Calculated properties

- HfZrSeS3O2, nanosheet, strained -1% along both in-plane axes: PBEsol CBM effective mass 0.82 m_e
- ordered ZnS0.75Se0.25 in P3m1, #156: SevenNet-l3i5 (machine-learned potential) bulk modulus B 65 GPa
- TiNbWN3 in Imm2, #44: LDA (remark: doubtful: it includes the strain energy of another functional's geometry) formation energy from the elements -1.28 eV per atom
- Ba2Sb in I4/mmm, #139: LDA (VWN) mean density of states in a window of roughly ±0.2 eV centred on EF 0.717 states/eV per atom